Computed values

Within PBEsol, zinc-blende HgTe (+2% uniaxial strain along [111], other dimensions held) is found to have a lowest Γ-point phonon frequency excluding acoustic modes (imaginary reported as negative) of 102.5 1/cm.